Computed values

Calculations on N_O defect near the interface between amorphous Al2O3 and the amorphous InGa3Zn2O8 beneath it (at a depth of 5.2 Å in amorphous Al2O3 from interface 1, 4-fold coordinated by Al) with HISS (remark: one site in one model; a metastable level in HSE06; includes a wider rearrangement of the stack; not converged with the cell's size; the same calculation in HSE06 missed its lab check) yield an Et − Ev (+5/+4), a-InGa3Zn2O8 of 2.63 eV, an Et − Ev (+4/+3), a-InGa3Zn2O8 of 1.40 eV and an Et − Ev (+2/+1), a-InGa3Zn2O8 of 2.31 eV. With RPBE//rev-vdW-DF2, we obtain for the reaction AlH3(N(CH3)3)* → AlH2(N(CH3)3)* + H* on Ir(111) precovered with 1.9 hfac per nm² (1.61 nm² cell, hfac: hexafluoroacetylacetonate) (remark: the clean surface's value is doubtful; the clean surface's cell may differ in width) a change in apparent activation energy relative to the clean surface, both measured from the gas phase of 0.28 eV. Calculations on a Ga atom (bonded to 5 O; 3.69 Å from the defect) at an O vacancy holding one H (charge +1; as H on metal; the missing O was bonded to 3 Ga; nearest metals Ga at 1.9 Å, Ga at 2.0 Å, Ga at 2.3 Å, Ga at 3.4 Å and Ga at 3.4 Å) in amorphous Ga-Zn oxide (Ga:Zn = 5:1) with r2SCAN (remark: such values missed their lab check; a learned potential made the glass) yield a nuclear quadrupole coupling constant C_Q of ⁷¹Ga of 16.0 MHz and an EFG tensor asymmetry of 0.34. Calculations on the ligand transfer F* + Zn(CH3)2 → CH3* + ZnF(CH3), which hands CH3 to a top Zn atom (originally bonded to 5 F) on (110) ZnF2 surface (in-plane supercell area: 1.65 nm2) with rev-vdW-DF2//r²SCAN+rVV10 (remark: not checked against measurements) yield an initial-state adsorption energy E_ads (negative values indicate binding) of -0.60 eV, a ΔEr from isolated reactants to desorbed products of 0.93 eV, an energy of reaction from the isolated reactants to the adsorbed products, without desorption of -0.51 eV, an E_des of the gaseous product of 1.45 eV and an energy of reaction from isolated reactants to desorbed products, with the surface in its most stable structure found of 0.60 eV.